Simulation summary

compound  space group  method  remark  bulk modulus [GPa]
Hf3Fe2MnSb6  P-31m  SevenNet-0 (machine-learned potential)  doubtful: it relaxed to a cell whose proportions differ from the given one's by over 8%  40
PtBaTeO6  P312  DFT (PBEsol)  -  101
Ca6Se5  C2/m  MACE-MPA-0+D3(BJ) (machine-learned potential)  -  46
Al6In2AgZn  Amm2  r2SCAN meta-GGA  -  66
Al5NiSc3  P-62m  DFT (PBEsol)  -  97
Cu2Ti2Si2AsP  P4mm  PET-OMat-S (machine-learned potential)  -  123
CaRaBaSeO6  F-43m  vdW-DF2  -  99
KZrO3  C2/m  DFT (PBEsol)  -  105